Compound	Space group	Method	Remark	Formation energy [eV/atom]
AlGa₂InSb₄	I-4, tetragonal	DFT (LDA)	doubtful: it includes the strain energy of another functional's geometry	-0.11
InNb₆Ti	Pm-3, cubic	SevenNet-0 (machine-learned potential)	-	0.02
BiIn₆Ca₃Sb₂	C2/m, monoclinic	PET-OMat-S (machine-learned potential)	-	-0.43
GaInP₂O₈	C2, monoclinic	BEEF-vdW	-	-2.07
LaTiPt2Al	I-4m2	DFT-r2SCAN	-	-1.10
Rb2ScInIBr5	P1	r2SCAN+D3(BJ)-ATM+SOC	-	-1.86
ZrTiSSe₃	P3m1, trigonal	r2SCAN+rVV10	-	-1.50
InZnTiHf	P4mm, tetragonal	DFT-r2SCAN	-	-0.21
Ga₄N₃P	Pm, monoclinic	DFT-PBEsol	-	-0.35
HfLiCsF₆	P312, trigonal	DFT-r2SCAN	doubtful: two programs disagree under PBEsol	-3.68
TaK₃Te₄	I-43m, cubic	vdW-DF-C09	-	-0.79
Na4Ni5Pd	Cm	DFT-r2SCAN	doubtful	0.31